First-principles data

| formula | case | method | remark | result |
|---|---|---|---|---|
| gallium zinc oxide (amorphous, 1 Ga per 2 Zn) | 11 O atoms (those within 4 Å of the defect) at an O vacancy holding one H (charge -1; as H on metal; the missing O was bonded to 1 Ga and 3 Zn; nearest metals Zn at 1.8 Å, Zn at 1.9 Å, Ga at 2.3 Å, Zn at 2.4 Å and Zn at 3.3 Å) | r²SCAN | not checked against measurements; a learned potential made the glass; metals trap two of the electrons, and in HSE06 such forms are almost never as stable as charge +1; includes a lasting rearrangement of the glass; without the cell's charged background, about 0.2 eV higher per unit of positive charge | mean initial-state O 1s binding-energy shift (relative to the same atoms without the defect) 0.05 eV |
| amorphous oxide with a metal composition of In:Ga:Zn = 5:1:6 | 13 non-hydroxyl O atoms (those within 4 Å of the defect) at interstitial H (charge +1; as a hydroxyl; nearest metals Ga at 2.4 Å, In at 2.6 Å, Zn at 2.9 Å, In at 3.1 Å and In at 3.2 Å) | r²SCAN | not checked against measurements; a learned potential made the glass; without the cell's charged background, about 0.2 eV higher per unit of positive charge | mean initial-state O 1s binding-energy shift (relative to the same atoms without the defect) -0.06 eV |
| amorphous Ga-Zn oxide (Ga:Zn = 1:5) | 12 O atoms (those within 4 Å of the defect) at an O vacancy holding one H (charge +1; as H on metal; the missing O was bonded to 1 Ga and 2 Zn; nearest metals Zn at 1.7 Å, Zn at 1.9 Å, Ga at 2.4 Å, Zn at 2.8 Å and Zn at 2.8 Å) | r²SCAN | not checked against measurements; a learned potential made the glass; without the cell's charged background, about 0.2 eV higher per unit of positive charge | mean initial-state O 1s binding-energy shift (relative to the same atoms without the defect) 0.16 eV |
| amorphous oxide with a metal composition of In:Ga:Zn = 10:1:1 | 12 O atoms (those within 4 Å of the defect) at an O vacancy (charge +2; the missing O was bonded to 3 In and 1 Ga; nearest metals Ga at 2.0 Å, In at 2.3 Å, In at 2.4 Å, In at 2.9 Å and In at 3.5 Å) | r²SCAN | not checked against measurements; a learned potential made the glass; includes a lasting rearrangement of the glass; without the cell's charged background, about 0.2 eV higher per unit of positive charge | mean initial-state O 1s binding-energy shift (relative to the same atoms without the defect) -0.05 eV |
| Ga₂O₃ in the amorphous state | 15 non-hydroxyl O atoms (those within 4 Å of the defect) at interstitial H (charge +1; as a hydroxyl; nearest metals Ga at 2.3 Å, Ga at 2.6 Å, Ga at 2.7 Å, Ga at 2.7 Å and Ga at 2.9 Å) | r²SCAN | not checked against measurements; a learned potential made the glass; without the cell's charged background, about 0.2 eV higher per unit of positive charge | mean initial-state O 1s binding-energy shift (relative to the same atoms without the defect) 0.17 eV |
| amorphous In-Ga-Zn oxide (In:Ga:Zn = 2:3:1) | 14 O atoms (those within 4 Å of the defect) at an O vacancy holding two H (charge 0; as two H on metals; the missing O was bonded to 1 In, 2 Ga and 1 Zn; nearest metals Ga at 2.0 Å, Ga at 2.2 Å, In at 2.3 Å, Zn at 2.8 Å and Ga at 3.4 Å) | r²SCAN | not checked against measurements; a learned potential made the glass | mean initial-state O 1s binding-energy shift (relative to the same atoms without the defect) -0.01 eV |
| amorphous oxide with a metal composition of In:Ga:Zn = 1:4:1 | 102 O atoms, defect-free, quenched sample 7 | r²SCAN | not checked against measurements; a learned potential made the glass | mean initial-state O 1s binding-energy shift (of the 3 bonded to 2 In and 1 Ga, relative to the mean of all) 0.07 eV; mean initial-state O 1s binding-energy shift (of the 4 bonded to 2 In and 2 Ga, relative to the mean of all) 0.34 eV; mean initial-state O 1s binding-energy shift (of the 6 bonded to 2 In, 1 Ga and 1 Zn, relative to the mean of all) 0.08 eV; mean initial-state O 1s binding-energy shift (of the 17 bonded to 1 In and 2 Ga, relative to the mean of all) -0.10 eV; mean initial-state O 1s binding-energy shift (of the 6 bonded to 1 In, 2 Ga and 1 Zn, relative to the mean of all) 0.28 eV; mean initial-state O 1s binding-energy shift (of the 10 bonded to 1 In, 1 Ga and 1 Zn, relative to the mean of all) -0.39 eV |
| a-HfO₂/a-Al₂O₃ stack | model's 11 O atoms bonded to two Al and one Hf in the amorphous Al2O3 in a stack | PBEsol on HSE06 geometries | atoms' shifts narrowly missed their lab check; one small model of the interface | mean initial-state O 1s binding-energy shift (relative to the mean line inside the amorphous Al2O3) 0.26 eV; lowest initial-state O 1s binding-energy shift (relative to the mean line inside the amorphous Al2O3) -0.30 eV; highest initial-state O 1s binding-energy shift (relative to the mean line inside the amorphous Al2O3) 0.71 eV |
| indium gallium oxide (amorphous, 2 In per 1 Ga) | 11 non-hydroxyl O atoms (those within 4 Å of the defect) at interstitial H (charge +1; as a hydroxyl; nearest metals In at 2.6 Å, In at 2.6 Å, In at 2.8 Å, Ga at 2.8 Å and Ga at 3.0 Å) | r²SCAN | not checked against measurements; a learned potential made the glass; without the cell's charged background, about 0.2 eV higher per unit of positive charge | mean initial-state O 1s binding-energy shift (relative to the same atoms without the defect) 0.13 eV |
| amorphous oxide with a metal composition of In:Ga:Zn = 1:2:1 | 14 non-hydroxyl O atoms (those within 4 Å of the defect) at interstitial H (charge +1; as a hydroxyl; nearest metals Ga at 2.3 Å, In at 2.6 Å, Ga at 2.8 Å, Ga at 2.8 Å and Ga at 2.9 Å) | r²SCAN | not checked against measurements; a learned potential made the glass; without the cell's charged background, about 0.2 eV higher per unit of positive charge | mean initial-state O 1s binding-energy shift (relative to the same atoms without the defect) 0.19 eV |
| amorphous In-Zn oxide (In:Zn = 1:5) | 19 O atoms (those within 4 Å of the defect) at an O vacancy with one H 3.5 Å away (charge -1; as H on metal; the missing O was bonded to 1 In and 3 Zn; the metals nearest to the vacant site are In at 1.6 Å, Zn at 1.9 Å, Zn at 2.6 Å, Zn at 2.6 Å and Zn at 3.0 Å) | r²SCAN | not checked against measurements; a learned potential made the glass; metals trap two of the electrons, and in HSE06 such forms are almost never as stable as charge +1; includes a lasting rearrangement of the glass; without the cell's charged background, about 0.2 eV higher per unit of positive charge | mean initial-state O 1s binding-energy shift (relative to the same atoms without the defect) -0.03 eV |
| amorphous In-Ga-Zn oxide (In:Ga:Zn = 4:1:1) | 13 O atoms (those within 4 Å of the defect) at an O vacancy (charge +2; the missing O was bonded to 2 In, 1 Ga and 1 Zn; nearest metals Zn at 2.2 Å, Ga at 2.3 Å, In at 2.5 Å, In at 2.5 Å and Ga at 3.2 Å) | r²SCAN | not checked against measurements; a learned potential made the glass; includes a lasting rearrangement of the glass; without the cell's charged background, about 0.2 eV higher per unit of positive charge | mean initial-state O 1s binding-energy shift (relative to the same atoms without the defect) -0.03 eV |
| indium zinc oxide (amorphous, 1 In per 1 Zn) | 14 O atoms (those within 4 Å of the defect) at an O vacancy holding one H (charge +1; as H on metal; the missing O was bonded to 3 In and 1 Zn; nearest metals Zn at 1.8 Å, In at 2.2 Å, In at 2.3 Å, In at 2.8 Å and In at 2.9 Å) | r²SCAN | not checked against measurements; a learned potential made the glass; without the cell's charged background, about 0.2 eV higher per unit of positive charge | mean initial-state O 1s binding-energy shift (relative to the same atoms without the defect) 0.06 eV |
| amorphous oxide with a metal composition of In:Ga:Zn = 1:3:2 | 11 O atoms (those within 4 Å of the defect) at an O vacancy (charge +2; the missing O was bonded to 2 Ga; nearest metals Ga at 1.6 Å, Ga at 2.7 Å, Zn at 2.8 Å, Ga at 3.1 Å and In at 3.5 Å) | r²SCAN | not checked against measurements; a learned potential made the glass; includes a lasting rearrangement of the glass; without the cell's charged background, about 0.2 eV higher per unit of positive charge | mean initial-state O 1s binding-energy shift (relative to the same atoms without the defect) 0.14 eV |
| amorphous In-Ga-Zn oxide (In:Ga:Zn = 3:2:1) | 102 O atoms, defect-free, quenched sample 7 | r²SCAN | not checked against measurements; a learned potential made the glass | mean initial-state O 1s binding-energy shift (of the 5 bonded to 2 Ga and 1 Zn, relative to the mean of all) 0.12 eV; mean initial-state O 1s binding-energy shift (of the 20 bonded to 2 In and 1 Ga, relative to the mean of all) -0.21 eV; mean initial-state O 1s binding-energy shift (of the 8 bonded to 2 In and 2 Ga, relative to the mean of all) 0.24 eV; mean initial-state O 1s binding-energy shift (of the 10 bonded to 2 In, 1 Ga and 1 Zn, relative to the mean of all) 0.16 eV; mean initial-state O 1s binding-energy shift (of the 3 bonded to 2 In and 1 Zn, relative to the mean of all) -0.16 eV; mean initial-state O 1s binding-energy shift (of the 3 bonded to 2 In and 2 Zn, relative to the mean of all) 0.02 eV |
| a-InGaZnO₄ (cooling rate 3 K/ps) | 14 O atoms (those within 4 Å of the defect) at an O vacancy holding one H (charge -1; as H on metal; the missing O was bonded to 3 Ga; nearest metals Ga at 1.7 Å, Ga at 2.0 Å, Ga at 2.2 Å, Ga at 3.0 Å and Zn at 3.3 Å) | r²SCAN | not checked against measurements; a learned potential made the glass; metals trap two of the electrons, and in HSE06 such forms are almost never as stable as charge +1; without the cell's charged background, about 0.2 eV higher per unit of positive charge | mean initial-state O 1s binding-energy shift (relative to the same atoms without the defect) -0.09 eV |
| amorphous oxide with a metal composition of In:Ga:Zn = 5:1:3 | 10 O atoms (those within 4 Å of the defect) at an O vacancy (charge +2; the missing O was bonded to 2 In and 2 Zn; nearest metals In at 2.3 Å, In at 2.5 Å, Zn at 2.5 Å, Zn at 2.7 Å and Zn at 2.8 Å) | r²SCAN | not checked against measurements; a learned potential made the glass; includes a lasting rearrangement of the glass; without the cell's charged background, about 0.2 eV higher per unit of positive charge | mean initial-state O 1s binding-energy shift (relative to the same atoms without the defect) 0.32 eV |
| indium zinc oxide (amorphous, 1 In per 2 Zn) | 12 O atoms (those within 4 Å of the defect) at an O vacancy holding one H (charge +1; as H on metal; the missing O was bonded to 4 Zn; nearest metals Zn at 1.9 Å, Zn at 1.9 Å, Zn at 2.0 Å, Zn at 2.5 Å and Zn at 3.5 Å) | r²SCAN | not checked against measurements; a learned potential made the glass; without the cell's charged background, about 0.2 eV higher per unit of positive charge | mean initial-state O 1s binding-energy shift (relative to the same atoms without the defect) 0.09 eV |
| a-Al₂O₃/a-InGaZnO₄ stack | model's 4 O atoms bonded to two Al and one In in the amorphous Al2O3 in a stack | PBEsol on HSE06 geometries | atoms' shifts narrowly missed their lab check; one small model of the interface | mean initial-state O 1s binding-energy shift (relative to the mean line inside the amorphous Al2O3) 0.03 eV; lowest initial-state O 1s binding-energy shift (relative to the mean line inside the amorphous Al2O3) -0.35 eV; highest initial-state O 1s binding-energy shift (relative to the mean line inside the amorphous Al2O3) 0.23 eV |
| indium gallium oxide (amorphous, 1 In per 5 Ga) | 19 non-hydroxyl O atoms (those within 4 Å of the defect) at an O vacancy holding two H (charge +2; as one H on metal and a hydroxyl; the missing O was bonded to 1 In and 2 Ga; nearest metals Ga at 1.8 Å, Ga at 1.9 Å, In at 2.3 Å, Ga at 3.1 Å and Ga at 3.3 Å) | r²SCAN | not checked against measurements; a learned potential made the glass; without the cell's charged background, about 0.2 eV higher per unit of positive charge | mean initial-state O 1s binding-energy shift (relative to the same atoms without the defect) 0.17 eV |
| amorphous In-Ga-Zn oxide (In:Ga:Zn = 3:1:1) | 98 O atoms, defect-free, quenched sample 8 | r²SCAN | not checked against measurements; a learned potential made the glass | mean initial-state O 1s binding-energy shift (of the 6 bonded to 2 In and 1 Ga, relative to the mean of all) 0.08 eV; mean initial-state O 1s binding-energy shift (of the 5 bonded to 2 In and 2 Ga, relative to the mean of all) 0.50 eV; mean initial-state O 1s binding-energy shift (of the 9 bonded to 2 In, 1 Ga and 1 Zn, relative to the mean of all) 0.05 eV; mean initial-state O 1s binding-energy shift (of the 5 bonded to 2 In and 1 Zn, relative to the mean of all) -0.19 eV; mean initial-state O 1s binding-energy shift (of the 8 bonded to 2 In and 2 Zn, relative to the mean of all) -0.12 eV; mean initial-state O 1s binding-energy shift (of the 15 bonded to 3 In, relative to the mean of all) -0.30 eV |
| amorphous oxide with a metal composition of In:Ga:Zn = 1:1:2 | 19 O atoms (those within 4 Å of the defect) at an O vacancy with one H 3.7 Å away (charge -1; as H on metal; the missing O was bonded to 2 Ga and 1 Zn; the metals nearest to the vacant site are Zn at 1.4 Å, In at 1.9 Å, Zn at 2.3 Å, Ga at 3.0 Å and Zn at 3.3 Å) | r²SCAN | not checked against measurements; a learned potential made the glass; metals trap two of the electrons, and in HSE06 such forms are almost never as stable as charge +1; without the cell's charged background, about 0.2 eV higher per unit of positive charge | mean initial-state O 1s binding-energy shift (relative to the same atoms without the defect) -0.09 eV |
| indium zinc oxide (amorphous, 1 In per 3 Zn) | 17 O atoms (those within 4 Å of the defect) at an O vacancy with one H 2.4 Å away (charge -1; as H on metal; the missing O was bonded to 1 In and 3 Zn; the metals nearest to the vacant site are In at 1.7 Å, Zn at 1.8 Å, Zn at 2.0 Å, Zn at 2.3 Å and In at 3.3 Å) | r²SCAN | not checked against measurements; a learned potential made the glass; it may ionize in a larger cell; metals trap two of the electrons, and in HSE06 such forms are almost never as stable as charge +1; without the cell's charged background, about 0.2 eV higher per unit of positive charge | mean initial-state O 1s binding-energy shift (relative to the same atoms without the defect) -0.09 eV |
| amorphous oxide with a metal composition of In:Ga:Zn = 2:1:3 | 13 non-hydroxyl O atoms (those within 4 Å of the defect) at interstitial H (charge +1; as a hydroxyl; nearest metals Zn at 2.2 Å, Zn at 2.4 Å, Zn at 2.4 Å, Zn at 2.5 Å and Zn at 3.2 Å) | r²SCAN | not checked against measurements; a learned potential made the glass; includes a lasting rearrangement of the glass; without the cell's charged background, about 0.2 eV higher per unit of positive charge | mean initial-state O 1s binding-energy shift (relative to the same atoms without the defect) 0.09 eV |